Computed values

An In atom (bonded to 5 O at 2.09 to 2.16 Å) in amorphous In-Ga-Zn oxide (In:Ga:Zn = 3:1:1) (defect-free, quenched sample 8) was studied in LAK on r2SCAN geometries (remark: such values missed their lab check, which had only other elements; a learned potential made the glass), where its ¹¹⁵In quadrupolar coupling constant C_Q equals 232 MHz.
An In atom (bonded to 6 O; 3.97 Å from the defect) at interstitial H (charge +1; as a hydroxyl; nearest metals In at 2.6 Å, In at 2.8 Å, In at 2.8 Å, Ga at 3.3 Å and In at 3.6 Å) in amorphous In-Ga oxide (In:Ga = 2:1) was studied in DFT (r2SCAN) (remark: such values missed their lab check, which had only other elements; a learned potential made the glass), where its ¹¹⁵In quadrupolar coupling constant C_Q equals -353 MHz and its quadrupole asymmetry parameter η equals 0.43.
An In atom (bonded to 6 O; 1.88 Å from the defect) at an O vacancy (charge +2; the missing O was bonded to 1 In and 2 Ga; nearest metals In at 1.9 Å, Ga at 2.2 Å, Ga at 2.7 Å, Ga at 3.4 Å and Ga at 3.5 Å) in amorphous 3:2:1 indium-gallium-zinc oxide was studied in LAK on r2SCAN geometries (remark: such values missed their lab check, which had only other elements; a learned potential made the glass; includes a lasting rearrangement of the glass), where its ¹¹⁵In quadrupolar coupling constant C_Q equals 185 MHz.
Within HSE06 on r2SCAN geometries, an In atom (bonded to 6 O; 3.82 Å from the defect) at interstitial H (charge +1; as a hydroxyl; nearest metals Ga at 2.6 Å, In at 2.6 Å, In at 2.8 Å, In at 3.0 Å and In at 3.3 Å) in amorphous In-Ga-Zn oxide (In:Ga:Zn = 4:1:1) (remark: such values missed their lab check, which had only other elements; a learned potential made the glass; the structure isn't a minimum in HSE06; includes a lasting rearrangement of the glass) is found to have a ¹¹⁵In quadrupolar coupling constant C_Q of 288 MHz.